Computed values

* Ca2SiSe4 (Ama2): r2SCAN+rVV10 shifted to the HSE06 gap n_a(589 nm) 2.50, n (E ∥ b, λ = 589 nm) 2.47, refractive index n_c at 589 nm 2.52
* La2FeRu2 (Immm): HSE06 calculated energy gap 0.0 eV
* Sr6Pd2Cu (C2/m, No. 12): r2SCAN+rVV10 imaginary part of the interband dielectric function at 3 eV 4.7, imaginary part of the interband dielectric function at 5 eV 2.3
* PbCr3(BO3)4 (R32, No. 155): r2SCAN+U spin polarization of the current 99 %